First-principles data

Ga₅NiLa (No. 123) was studied in GGA-PBEsol, where its crystal density equals 7.105 g/cm³, its avg. NN distance rNN equals 2.652 Å, its lattice constant a equals 4.289 Å, its lattice parameter c equals 6.939 Å and its average La-site bond length (14 nearest neighbors) equals 3.112 Å.
Within GGA-PBEsol, AlPtCoMn (No. 216) ((110) in-plane biaxial strain of +1%) is found to have a crystal density of 10.67 g/cm³, an avg. NN distance rNN of 2.552 Å, a shortest Al–X distance (X in the first shell) of 2.550 Å, a distance from Al to its farthest first-shell neighbor of 2.590 Å and a (110) out-of-plane strain of -0.773 %.
Bi₃RuMn (No. 65) was studied in r2SCAN meta-GGA, where its crystal density equals 10.10 g/cm³, its avg. NN distance rNN equals 2.771 Å, its lattice constant a equals 8.650 Å, its unit cell dimension b equals 14.12 Å, its lattice parameter c equals 4.217 Å and its average Ru-site bond length (9 nearest neighbors) equals 2.784 Å.
Within r²SCAN+D3(BJ), IrOBr (No. 59) is found to have a crystal density of 8.853 g/cm³, an avg. NN distance rNN of 2.183 Å, a lattice constant a of 3.425 Å, a unit cell dimension b of 4.035 Å, a lattice parameter c of 7.821 Å and an average O-site bond length (4 nearest neighbors) of 2.117 Å.